Calculated properties

## polar orthorhombic hafnium oxide (space group Pca2_1), Ta on the Hf site next to Al on the Hf site
DFT (r2SCAN) results
remark: some electrons of Al_Hf–Ta_Hf(-5) may be the host's own; Al_Hf–Ta_Hf(-5) may not be converged; some electrons of Ta_Hf(-4) may be the host's own
binding energy (energy released on pairing) for Al(Hf) (q = -1) + Ta(Hf) (q = -4) ⇌ (Al(Hf)-Ta(Hf)) (q = -5): -0.27 eV

## TiNbFe4(100) slab (space group F-43m), terminated by half a layer of Ti over 2 Fe
DFT (r2SCAN) results
γ_avg: 2.71 J/m²
mean surface stress (fxx + fyy)/2 (tension positive): 1.4 N/m

## Ge(SeO3)2 (space group Pa-3), F on the O site, optimal growth conditions for forming the defect
r²SCAN with HSE06 band edges results
ΔHf (EF = E_VBM + Eg/2): 0.84 eV

## 2H-MoS2 (space group P63/mmc), interstitial Cu
hybrid DFT (HSE06) results
zero-phonon line energy E_ZPL for capture of a hole by the defect with charge 0: 1.29 eV
structural relaxation energy after a defect of charge 0 captures a hole: 0.04 eV
emission maximum assuming radiative hole capture by a center of charge 0: 1.25 eV
PL band width W(300 K) for hole capture by the 0 state: 0.11 eV

## SrMg2MnN4 (space group Pmn21), (110) surface, ending in Sr over N
DFT (r2SCAN) results
E_surf: 1.1 J/m²

## CdS (space group P63mc), Co on Cd's site, site 2b at 1/3 2/3 0.17, in the growth that favours it most
r²SCAN+rVV10 with HSE06 band edges results
remark: further charges may be stable
ΔHf (EF = E_VBM + Eg/2): 0.18 eV

## CuAlSeS (space group I212121), N on S's site, in the growth that favours it most
r²SCAN with HSE06 band edges results
remark: further charges may be stable
formation energy at the VBM for charge state 0: 2.04 eV
formation energy at the VBM for charge state -1: 2.74 eV

## ordered Mg0.25Cd0.75Te (space group P-43m), Cd vacancy
r²SCAN+rVV10 with HSE06 band edges results
remark: further charges may be stable
ε(-/2-) − Ev: 0.90 eV
Ec − ε(-/2-): 1.10 eV

## BaLaAgTe2S(130) slab (space group Cmcm), terminated by Ag over S
r²SCAN+rVV10 results
shift of the outer Ag atoms toward the vacuum, relative to the slab midplane: -0.63 angstrom

## tricalcium aluminate (space group I4/mmm), N on the O site, at (0, 0, 0.3) on a 4e lattice site
r²SCAN with HSE06 band edges results
300 K emission peak width (FWHM) for capture of a CBM electron by the 0 charge state: 0.69 eV

## Hf0.5Np0.5N (space group Fm-3m), random mixed crystal
DFT (r2SCAN) results
E_form: -1.7 eV per atom

## Mg4Pt3Au(100) slab (space group P4/mmm), terminated by Pt (out of Pt3Au) over 4 Mg
DFT (r2SCAN) results
electron work function: 3.6 eV

## Pb7SnTe8 (space group Fm-3m), neutral Pb vacancy, Wyckoff position 4a at (0, 0, 0), Pb-rich limit
r²SCAN+rVV10 results
E_form: 1.3 eV

## CoPt0.5Sn0.5F6 (space group R-3), random mixed crystal
r²SCAN+U results
average Pt–F bond length: 1.95 angstrom
average Sn–F bond length: 1.97 angstrom

## klebelsbergite (Sb4O4(SO4)(OH)2), H vacancy, site 4a: 0.14 -0.02 0.11
r²SCAN with HSE06 band edges results
remark: further charges may be stable
ε(+/-) − Ev: 1.25 eV
Ec − ε(+/-): 3.40 eV

## CuGaOS (space group P21/c), Dy on Cu's site
r²SCAN with HSE06 band edges results
remark: further charges may be stable; 4f levels left out
ε(2+/+) − Ev: 1.22 eV
Ec − ε(2+/+): 0.12 eV
ε(+/0) − Ev: 1.31 eV
Ec − ε(+/0): 0.03 eV